Calculated properties

germanium telluride in #186
functional: rev-vdW-DF2
total energy with respect to the NaCl-type structure: 170.0 meV atom⁻¹